Within r²SCAN+U, LiFePtO4 [Imma] is found to have an unsigned on-site spin magnetic moment (Fe, w/ SOC) of 4.01 μ_B.
Within DFT-r2SCAN, Hf4CN [#109] is found to have a Hf 5d contribution to N(E_F) in states per eV per Hf atom of 0.56, a C 2p contribution to N(E_F) in states per eV per C atom of 0.099 and a N 2p contribution to N(E_F) in states per eV per N atom of 0.063.
SrNiGeN [P4/nmm] was studied in DFT-r2SCAN, where its V/N equals 16.3 Å³ per atom.
Ca2Au5Zn12 [#166] was studied in DFT-r2SCAN, where its ρλ along the worst axis equals 18.7 ×10⁻¹⁶ Ω m².
Na2Cr2SbS6 [#12] was studied in DFT-r2SCAN, where its distance between the nearest chromium and sulfur atoms equals 2.41 angstrom, its distance between the nearest antimony and sulfur atoms equals 2.60 angstrom and its distance between the nearest sodium and sulfur atoms equals 2.83 angstrom.
Within r²SCAN+rVV10, Cs3Y2NpS6 [#12] is found to have a net magnetization of 0.00 μB per atom.
Zr2TiTe4 [C2/m] was studied in r²SCAN+rVV10, where its shear modulus equals 35.9 GPa, its tensile modulus equals 89.6 GPa, its Poisson's ratio σ equals 0.25, its mass density equals 6.66 g/cm3, its bulk modulus B equals 58.7 GPa and its elastic anisotropy (universal index) equals 1.2.
Nb3PoBr7 [#156] was studied in r²SCAN+rVV10 shifted to the HSE06 gap, where its long-wavelength index of refraction equals 2.69, its high-frequency dielectric constant equals 7.23, its optical constant n at 589 nm equals 2.92, its long-wavelength birefringence equals 0.230, its birefringence at 589 nm equals 0.443 and its energy at which direct absorption first reaches 1 per micrometre equals 1.43 eV.
Within r²SCAN+rVV10, Ba3CdU2S9 [#164] is found to have a V/N of 27.1 Å³ per atom.
LuBiV2O8 [#119] was studied in r²SCAN shifted to the HSE06 gap, where its energy at which direct absorption first reaches 1 per micrometre equals 4.25 eV, its theoretical energy difference ΔE (absorption onset minus band gap) equals 0.33 eV, its energy at which direct absorption first reaches 10 per micrometre equals 4.28 eV, its coefficient of direct absorption for 589 nm light equals 0.00 per μm and its theoretical maximum power conversion efficiency of a 0.5 μm thick solar cell from direct absorption equals 0.0 %.
Cu3Ni4ZrO12 [#204] was studied in DFT-HSE06, where its theoretical band gap in one spin channel equals 3.07 eV.
Within DFT-r2SCAN, Rb2Sn2Ge2O7 [#164] is found to have an electron mass m* in the basal (ab) plane of 0.49 m_e and an electron effective mass m_e* along the c direction of 1.4 m_e.
Mo4MnSi3 [#140] was studied in DFT-r2SCAN, where its density of states at the Fermi level equals 0.42 per eV per atom.
Within DFT-r2SCAN, Ag5Zn2 [#15] is found to have an ε_2^inter(0.5 eV) of 68, an ε_2^inter(0.75 eV) of 54, an ε_2^inter(1 eV) of 38, an ε_2^inter(1.25 eV) of 24, an ε_2^inter(1.5 eV) of 15 and an ε_2^inter(2 eV) of 4.5.
La2Ag3ZnAl4 [#115] was studied in DFT-r2SCAN, where its density of states at the Fermi level equals 0.50 per eV per atom.
Ti2MnRh2CuGa2 [#115] was studied in DFT-r2SCAN (remark: metallic, and in good metals electrons carry most of the heat), where its Wiedemann–Franz estimate of κ_e at T = 300 K equals 30 W/(m K), its ratio of bulk modulus to shear modulus equals 2.22, its longitudinal sound velocity equals 6.03 km s⁻¹, its shear wave velocity equals 3.20 km s⁻¹, its Debye-averaged speed of sound equals 3.58 km s⁻¹, its Debye temperature θ_D equals 448 K and its lower limit of lattice thermal conductivity equals 1.2 W/(m K).
Cu3Au12In [#123] was studied in DFT-r2SCAN, where its Cu 3d PDOS per atom integrated over occupied states equals 9.8, its mean energy of the filled copper 3d states measured from the Fermi level equals -2.29 eV, its Au 5d PDOS per atom integrated over occupied states equals 9.7, its mean energy of the filled gold 5d states measured from the Fermi level equals -4.66 eV, its In 5s PDOS per atom integrated over occupied states equals 1.4 and its mean energy of the filled indium 5s states measured from the Fermi level equals -6.23 eV.
CsHg3F9 [P6/mmm] was studied in DFT-r2SCAN, where its ε_2^inter(3 eV) equals 0.75 and its ε_2^inter(5 eV) equals 1.6.
Within DFT-r2SCAN, ZrAl4C4 [#164] is found to have an average QTAIM charge of Zr of 2.03 e, an average QTAIM charge of Al of 2.37 e and an average QTAIM charge of C of -2.88 e.
Tl2HgIn2Cl6 [#2] was studied in r²SCAN+rVV10, where its occupied In 5s band center relative to the valence band maximum equals -4.88 eV, its In 5p PDOS per atom integrated over occupied states equals 1.5, its Cl 3p PDOS per atom integrated over occupied states equals 5.4 and its occupied Cl 3p band center relative to the valence band maximum equals -2.44 eV.
Within DFT-r2SCAN, LuCuO3 [Pnma] is found to have an electron effective mass m* of 1.40 m_e.
Within r²SCAN+U, Co2PaO6 [#162] is found to have a spacing between the uppermost valence band and the next one of like spin of 0.00 eV.
cubic K2MnF6 was studied in r²SCAN+U, where its average QTAIM atomic volume of K equals 18.6 Å3, its average QTAIM atomic volume of Mn equals 6.1 Å3 and its average QTAIM atomic volume of F equals 14.9 Å3.
Within DFT-r2SCAN, La3Ni2Sn7 [#65] is found to have a spectral extent of optical hyperbolicity of 0.00 eV and an avg. Im ε_inter for λ from 800 to 2500 nm of 42.
CaPd4Ag [#216] was studied in DFT-r2SCAN, where its Pd 4d PDOS per atom integrated over occupied states equals 9.4, its mean energy of the filled palladium 4d states measured from the Fermi level equals -2.63 eV, its Ag 4d PDOS per atom integrated over occupied states equals 9.9 and its mean energy of the filled silver 4d states measured from the Fermi level equals -4.22 eV.
NiPd2Pt2 [#166] was studied in DFT-r2SCAN, where its average QTAIM charge of Ni equals 0.49 e, its average QTAIM charge of Pd equals 0.02 e and its average QTAIM charge of Pt equals -0.26 e.
Mg2Pt2Zn3 [#12] was studied in DFT-r2SCAN, where its elastic constant C46 equals 4.4 GPa.
Y2Ag2In [#127] was studied in DFT-r2SCAN, where its real part of the dielectric function at 633 nm equals -3.8 and its imaginary relative permittivity (2nk) at 633 nm equals 15.
Within DFT-r2SCAN, ZnBeO2 [I-42d] is found to have a bulk modulus B of 183 GPa.
C26H24Cd2N6O14 [#2] was studied in r²SCAN+SOC, where its spin-orbit-induced spin splitting in the valence band equals 0.00 meV, its valence-band spin-splitting constant equals 0.00 eV Å, its magnitude of the conduction-band spin splitting equals 0.00 meV and its spin-splitting parameter α of the conduction band equals 0.00 eV Å.
Y2WMoSi2C [#8] was studied in DFT-r2SCAN, where its V/N equals 17.6 Å³ per atom.
Within DFT-r2SCAN, Mg3Ga2Al2 [#71] is found to have an avg. Im ε_inter for λ from 800 to 2500 nm of 55.